| crystal | symmetry | system | functional | remark | result |
|---|---|---|---|---|---|
| wurtzite GaN with Y on 41.7% of the cation sites | - | stress-free, one quasi-random Ga28Y20N48 cell | DFT-r2SCAN | not checked against measurements | thickness-extensional coupling factor squared, k_t² 13.6 % |
| zinc-blende GaAs | - | arsenic-site oxygen paired with a missing gallium atom, charge -1, spin 1/2, about Cs symmetry, nucleus: Ga with 4 As at 2.43 to 2.48 Å, 2.43 Å from the atom with the most spin, mean of 2 alike | PBEsol on HSE06 geometries | rough, as it's sensitive to the k-mesh; the isotropic part lacks core polarization | isotropic hf interaction constant a of ⁶⁹Ga -9.10 MHz; ⁶⁹Ga anisotropic hyperfine parameter b (A∥ = a + 2b) 1.86 MHz |
| clean Mo(110) surface | - | reaction RuCp2 → Ru(C5H5)* + C5H5* (RuCp2 = bis(cyclopentadienyl)ruthenium), 1.12 nm² of surface per supercell | r2SCAN+rVV10 | not checked against measurements | E(adsorbed products) − E(separated reactants) -4.48 eV |
| Al(CH₃)₂ adsorbate on Co(0001) | - | - | r2SCAN+rVV10//rev-vdW-DF2 | the same calculation in rev-vdW-DF2 missed its lab check | formation energy relative to Al(s), CH₄(g) and H₂(g) 0.08 eV |
| amorphous InGaZnO₄ generated with a cooling rate of 3 K/ps | - | In atom (neighbours O at 2.03, 2.13, 2.16, 2.22 and 2.29 Å; nearest metal Zn at 3.07 Å; 2.91 Å from the defect) at interstitial H (charge +1; as a hydroxyl; nearest metals Zn at 2.4 Å, Zn at 2.4 Å, In at 2.6 Å, Zn at 2.7 Å and In at 2.9 Å) | r2SCAN ΔSCF | not checked against measurements; a learned potential made the glass; without the cell's charged background, about 0.2 eV higher per unit of positive charge | core-electron binding energy shift ΔCEBE of In 3d from the In mean in the defect-free film 0.26 eV |
| wurtzite AlN | P6₃mc, #186 | aluminum-site gold, charge state -2 | DFT-r2SCAN | rough, as an atom is too loosely held to be harmonic | on-site force constant of Au along the softest direction 3.5 eV/Å²; on-site IFC of Au (intermediate axis) 3.5 eV/Å²; on-site IFC of Au (stiffest axis) 8.3 eV/Å² |
| added chlorine atom in amorphous WN | - | in one cell, at the most stable site, with nearby atoms W 2.40, W 2.40, N 2.52, N 2.68, W 3.05 Å away, without zero-point energy | RPBE on rescaled r2SCAN geometries | not checked against measurements; the glass itself settled at a site, which makes this unsure; a most stable site has a host atom moved to another place, and a lower one may have been missed; a learned potential made the glass | solution energy per atom at the energetically most favourable site, relative to Cl₂(g) 0.62 eV |
| the gas-phase protolysis MoH2Cp2 + HCl → MoH2CpCl + CpH | - | - | ωB97M-V//ωB97X-D3(BJ) | this method missed its lab check on transition metals' reaction enthalpies | ΔHr(T = 298 K) 128.2 kJ mol⁻¹; ΔGr at 1 bar and 100 °C 106.6 kJ mol⁻¹; ΔGr at 1 bar and 200 °C 100.9 kJ mol⁻¹; ΔGr at 1 bar and 300 °C 95.4 kJ mol⁻¹; ΔGr at 1 bar and 400 °C 90.1 kJ mol⁻¹ |
| amorphous TiO2 with 4.1 OH per nm² | - | bis(ethylcyclopentadienyl)ruthenium adsorbed on a full inhibitor layer of 3-hexyne (bound by hexyne + H* → C6H11*; 2.7 per nm²), 1.46 nm² cell | transition-state theory on rev-vdW-DF2//r2SCAN+rVV10 | not checked against measurements; one patch of a glass that a learned potential made; with estimated vibrations | log10 of the rate coefficient for molecular desorption in s⁻¹ at 150 °C 12.6 |
| an O vacancy near the interface of Al2O3 on Al0.25Ga0.75N(0001) | - | 4.7 Å into the amorphous Al2O3 from interface 2, the N face, (000-1), of Al0.25Ga0.75N against Al2O3, at a site bonded to 3 Al | DFT-HSE06 | one site in one model; a lower structure may be missing; this method missed its lab check; includes rebonding | vertical charge transition level above the Al₀.₂₅Ga₀.₇₅N VBM (charge +2 → +1) 4.08 eV; E_relax after vertical transition (+2 → +1) 1.29 eV; vertical charge transition level above the Al₀.₂₅Ga₀.₇₅N VBM (charge +1 → +2) 1.11 eV; E_relax after vertical transition (+1 → +2) 1.68 eV; mass-weighted atomic displacement on charge capture or emission, ΔQ (+2/+1) 3.5 amu^½ Å |
| N on O's site in a stack of amorphous HfO2 between TiN(001) electrodes | - | 8.6 Å from the electrode's outer plane at interface 1, in the amorphous HfO2, at a site bonded to 3 Hf, 8.6×10¹³ per cm² | DFT-r2SCAN | one site in one model; not checked against measurements | defect formation energy, EF set by the metal electrode, μ from the total energies of the N₂ and O₂ molecules 3.10 eV |
| clean Cu(111) surface | - | reaction [C6H5S]* + HfCp(NMe2)3 → NMe2* + [C6H5S]Hf(C5H5)(NMe2)2 (HfCp(NMe2)3 = (cyclopentadienyl)tris(dimethylamido)hafnium) at a full inhibitor layer of benzenethiol (bound by PhSH → C6H5S* + ½ H2; 5.4 per nm²), 1.48 nm² of surface per supercell | r2SCAN+rVV10 | not checked against measurements; a surface atom is drawn up, over an unknown barrier; an inhibitor lifts off the surface, over an unknown barrier; from a constrained structure, not a true saddle | ΔETS (vs. separated reactants) 1.59 eV; activation barrier from the adsorbed state 2.24 eV |
| atomic nitrogen adsorbed as a layer on Ir(211) | - | slab area 1.09 × 10⁻¹⁴ cm² per cell | RPBE//rev-vdW-DF2 | the surface itself rearranges | average formation energy per adsorbed species at 11.0 per square nanometre, relative to N₂ in the gas phase 0.62 eV; average formation energy per adsorbed species at 13.7 per square nanometre, relative to N₂ in the gas phase 0.92 eV; average formation energy per adsorbed species at 16.4 per square nanometre, relative to N₂ in the gas phase 1.17 eV; average formation energy per adsorbed species at 17.4 per square nanometre, relative to N₂ in the gas phase 1.25 eV |
| ZrO₂ in the polar orthorhombic Pca2_1 phase | - | epitaxially strained to the (111) plane of the polar phase at +2% biaxial strain, in its own lowest-energy orientation | r2SCAN+rVV10 | - | cell volume per cation 34.68 Å³; average in-plane stress (positive = tensile, negative = compressive) 6.2 GPa |
| gas-phase oxygen transfer Ru(PhEt) + N2O → RuO(PhEt) + N2 | - | PhEt: ethylbenzene | PBE0-D3(BJ)//ωB97X-D3(BJ) (ωB97X-V for some structures) | the same calculation in ωB97M-V missed its lab check on activation energies; a lower saddle may exist | TS enthalpy at 298 K vs. separated reactants (triplet path, step 1 of 2) -25.1 kJ mol⁻¹ |
| substrate-free Hf₀.₅Zr₀.₅O₂ film 8 cation layers thick, cut parallel to the (112) plane of the tetragonal P42/nmc crystal | - | indexed on a 3.6 × 3.6 × 5.2 Å cell, Hf and Zr in alternate planes, with 1 × (3 O replaced by 2 N) on each face per 37 Å² cell | r2SCAN+rVV10 | not checked against measurements; it may have no barrier to the lower form; only metastable | surface excess stress parallel to the cell edge of length 5.06 Å (positive values indicate tension) -3.89 N/m; surface stress ⊥ 5.06 Å cell edge (+ tensile, − compressive) 4.87 N/m; magnitude of the surface shear stress along the 5.06 Å cell edge 0.28 N/m |
| Si2N2O | Cmc21 | F on O's site, in its lowest form at each charge | DD-r2SCAN | not checked against measurements | Ω_rel for q = +1 with EF at the valence-band maximum -1.2 Å³; defect relaxation volume in charge state +1 at EF = E_CBM 8.9 Å³; rate of change of the formation energy with equibiaxial tensile strain in (001), charge +1, Fermi level at the top of the valence band 42 meV/%; first derivative of the defect formation energy with respect to tensile strain, [100] uniaxial stress, q = +1, Fermi level pinned at the top of the valence band 58 meV/% |
| gaseous TiI2⁻ | - | quartet, anion of: titanium diiodide | ωB97X-D3(BJ) | a ground state's spin is unsure | harmonic frequency ω_1 (of 4 modes, lowest first) 34 cm^-1; harmonic frequency ω_2 (of 4 modes, lowest first) 39 cm^-1; harmonic frequency ω_3 (of 4 modes, lowest first) 119 cm^-1; harmonic frequency ω_4 (of 4 modes, lowest first) 279 cm^-1 |
| amorphous multicomponent oxide with In, Ga and Zn cations in a mole ratio of 1:3:6 | - | Ga atom (bonded to 4 O; 3.09 Å from the defect) at interstitial H (charge -1; as H on metal; nearest metals Ga at 1.6 Å, Zn at 1.9 Å, Zn at 2.6 Å, Ga at 2.7 Å and Ga at 3.1 Å) | DFT-r2SCAN | not checked against measurements; a learned potential made the glass; usually not the lowest form at this charge; without the cell's charged background, about 0.2 eV higher per unit of positive charge; with the core hole its sign may differ | initial-state Ga 1s core-level shift (CLS) from the mean Ga binding energy in the defect-free film -0.56 eV; initial-state Ga 1s core-level binding energy shift relative to the same atom in the defect-free structure -0.26 eV |
| m-HfO₂ | - | manganese in an interstitial position, chemical potentials referenced to the elemental phases | r2SCAN with HSE06 band edges | a lower state may be missing; not checked against measurements | defect formation energy at mid-gap 1.25 eV; q minimizing the formation energy E_f(q) at EF = Eg/2 above the VBM 2 e |
| clean Si-Co-Si trilayer-terminated CoSi₂(111) | - | O atom (bonded to 2 Si of the surface) of reacted O3 (split into 2 × O (on Si) and O (on Co and Si)), surface coverage 0.91 nm⁻² | PBEsol ΔSCF on r2SCAN+rVV10 geometries | not checked against measurements; other products may be lower | O 1s XPS BE shift (ref. O bonded to O in O₃ gas, adsorbate-free surface WF added) -5.48 eV |
| CoSi | P2₁3, #198 | substrate-free layer, 0.66 nm thick, parallel to the (100) plane, 12-atomic-layer slab, both sides Co/Si-terminated and cleaved 0.87 Å above the next Co/Si plane, top side covered by an ordered H overlayer (5.2 atoms nm⁻²), at 300 K, current parallel to the more conductive in-plane <100> axis | PBEsol on rescaled r2SCAN geometries | not checked against measurements; for the clean film: functionals differ widely on its moments | ballistic conductance normalized to the clean-film value in the same crystallographic direction 1.02 |
| a-Al₂O₃ (7.2 OH/nm²) | - | reaction O-H* + Mo(PhEt)2 → O-Mo(PhEt)(PhEt·H)* (Mo(PhEt)2 = bis(ethylbenzene)molybdenum) at a full inhibitor layer of (dimethylamino)trimethylsilane (bound by SiMe3(NMe2) + H* → SiC3H9* + C2H7N; 2.7 per nm²), 1.11 nm² of surface per supercell | r2SCAN+rVV10 | a spectator ligand has slipped on or left its metal; one patch of a glass that a learned potential made; the slab has a lower form | H–C distance of the forming or breaking bond in the activated complex 1.42 Å; Mo–O distance of the forming or breaking bond in the activated complex 2.19 Å; O–H distance of the forming or breaking bond in the activated complex 1.54 Å; Mo–C distance of the forming or breaking bond in the activated complex 2.15 Å |
| amorphous multicomponent oxide with In, Ga and Zn cations in a mole ratio of 2:3:1 | - | In atom (bonded to 5 O; 3.52 Å from the defect) at an O vacancy holding one H (charge +1; as H on metal; the missing O was bonded to 2 In and 1 Ga; nearest metals Ga at 1.7 Å, In at 2.1 Å, In at 3.3 Å, In at 3.5 Å and Ga at 3.6 Å) | HSE06 on r2SCAN geometries | such values missed their lab check, which had only other elements; a learned potential made the glass | indium-115 quadrupolar coupling C_Q -250 MHz |